{"formula": "orthorhombic Cr13 Mo3", "sg": "Amm2", "xc": "r²SCAN", "remark": "44% if the elements aren't told apart", "largest {hkl} Wulff area fraction [%]": 28}
{"formula": "tetragonal Nb4 Ta1 W4", "sg": "I4/mmm", "xc": "r²SCAN", "remark": "50% if the elements aren't told apart", "largest {hkl} Wulff area fraction [%]": 32}
{"formula": "orthorhombic O16 Ru7 Ti1", "sg": "Immm", "xc": "r²SCAN", "remark": "58% if the elements aren't told apart", "largest {hkl} Wulff area fraction [%]": 41}
{"formula": "tetragonal N5 Sc4 Ti1", "sg": "I4/mmm", "xc": "r²SCAN", "remark": "100% if the elements aren't told apart", "largest {hkl} Wulff area fraction [%]": 67}
{"formula": "Ba3IrO6", "sg": "C2/m", "xc": "r²SCAN", "largest {hkl} Wulff area fraction [%]": 33, "E_form (5 nm NP) [eV per atom]": -2.115}
{"formula": "Y2GaSi", "sg": "P21/m", "xc": "r2SCAN+rVV10", "remark": "60% if the elements aren't told apart", "largest {hkl} Wulff area fraction [%]": 31}
{"formula": "tetragonal ordered Hg0.8Cd0.2Te", "sg": "I-4m2", "xc": "r2SCAN+rVV10", "remark": "81% if the elements aren't told apart", "largest {hkl} Wulff area fraction [%]": 46}
{"formula": "monoclinic Mg1 N6 Zr5", "sg": "C2/m", "xc": "PBEsol", "remark": "100% if the elements aren't told apart", "largest {hkl} Wulff area fraction [%]": 67}
{"formula": "tetragonal Cl1 La4 Sb3", "sg": "I4/mmm", "xc": "r2SCAN+rVV10", "remark": "98% if the elements aren't told apart", "largest {hkl} Wulff area fraction [%]": 68}
{"formula": "rhombohedral Al2 Mo3 Nb3", "sg": "R32", "xc": "r²SCAN", "remark": "49% if the elements aren't told apart", "largest {hkl} Wulff area fraction [%]": 24.7}
{"formula": "monoclinic Cu2 Hg1 In2 S5", "sg": "Cm", "xc": "r2SCAN+rVV10", "remark": "42% if the elements aren't told apart", "largest {hkl} Wulff area fraction [%]": 21}
{"formula": "orthorhombic N3 Sc1 Zr2", "sg": "Immm", "xc": "r²SCAN", "remark": "100% if the elements aren't told apart", "largest {hkl} Wulff area fraction [%]": 67}
{"formula": "tetragonal As1 Ce4 S3", "sg": "I4/mmm", "case": "face: (0 0 1)", "xc": "PBEsol", "remark": "100% if the elements aren't told apart", "largest {hkl} Wulff area fraction [%]": 67}
{"formula": "ScZr7N8", "sg": "C2/m", "xc": "r2SCAN+rVV10", "remark": "99% if the elements aren't told apart", "largest {hkl} Wulff area fraction [%]": 65.7}
{"formula": "monoclinic Sb5 Sc6 Se1", "sg": "C2/m", "xc": "r2SCAN+rVV10", "remark": "100% if the elements aren't told apart", "largest {hkl} Wulff area fraction [%]": 67}
{"formula": "Ruddlesden–Popper Ca3Mn2O7", "sg": "Cmc21", "xc": "r²SCAN", "largest {hkl} Wulff area fraction [%]": 40, "average surface energy of the equilibrium crystal shape [J/m^2]": 1.158}
{"formula": "rhombohedral Au3 Sn4", "sg": "R-3m", "xc": "r2SCAN+rVV10", "remark": "35% if the elements aren't told apart", "largest {hkl} Wulff area fraction [%]": 22}
{"formula": "tetragonal Co1 Fe3", "sg": "P4/mmm", "xc": "r²SCAN", "remark": "38% if the elements aren't told apart", "largest {hkl} Wulff area fraction [%]": 25}
{"formula": "monoclinic Cu1 Hg1 In1 Te3", "sg": "Cm", "xc": "r2SCAN+rVV10", "remark": "45% if the elements aren't told apart", "largest {hkl} Wulff area fraction [%]": 24}
{"formula": "monoclinic Co1 Fe1 Si2", "sg": "P21", "xc": "r²SCAN", "remark": "33% if the elements aren't told apart", "largest {hkl} Wulff area fraction [%]": 18}
{"formula": "trigonal Co2 Fe7", "sg": "P-3m1", "xc": "r2SCAN+rVV10", "remark": "38% if the elements aren't told apart", "largest {hkl} Wulff area fraction [%]": 20}
{"formula": "rhombohedral Pb1 Se2 Sn1", "sg": "R-3m", "xc": "r2SCAN+rVV10", "remark": "66% if the elements aren't told apart", "largest {hkl} Wulff area fraction [%]": 34}
{"formula": "Li2Mn3I8", "sg": "R-3m", "xc": "r2SCAN+rVV10", "largest {hkl} Wulff area fraction [%]": 46, "flatness of the equilibrium crystal habit": 2.13, "crystal elongation from the Wulff construction": 1}
{"formula": "monoclinic As1 In3 P2", "sg": "Cc", "xc": "r2SCAN+rVV10", "largest {hkl} Wulff area fraction [%]": 31}
{"formula": "tetragonal Pd1 Ti2 W1", "sg": "P4/mmm", "xc": "r²SCAN", "remark": "41% if the elements aren't told apart", "largest {hkl} Wulff area fraction [%]": 26}
{"formula": "orthorhombic ordered Hf0.25Ti0.75N", "sg": "Cmmm", "xc": "r2SCAN+rVV10", "remark": "100% if the elements aren't told apart", "largest {hkl} Wulff area fraction [%]": 67}
{"formula": "orthorhombic As1 S2 Sc3", "sg": "Immm", "xc": "r²SCAN", "remark": "100% if the elements aren't told apart", "largest {hkl} Wulff area fraction [%]": 67}
{"formula": "orthorhombic Lu4 N5 Ti1", "sg": "Immm", "xc": "r²SCAN", "remark": "100% if the elements aren't told apart", "largest {hkl} Wulff area fraction [%]": 68}
{"formula": "Zr5TiN6", "sg": "C2/m", "xc": "r²SCAN", "remark": "100% if the elements aren't told apart", "largest {hkl} Wulff area fraction [%]": 67}
{"formula": "monoclinic Co5 Fe2", "sg": "C2/m", "xc": "r²SCAN", "remark": "69% if the elements aren't told apart", "largest {hkl} Wulff area fraction [%]": 23}
{"formula": "Co3Pt7", "sg": "C2/m", "xc": "r2SCAN+rVV10", "remark": "71% if the elements aren't told apart", "largest {hkl} Wulff area fraction [%]": 40}
{"formula": "Ni2Ir", "sg": "Immm", "xc": "r²SCAN", "remark": "63% if the elements aren't told apart", "largest {hkl} Wulff area fraction [%]": 35.1}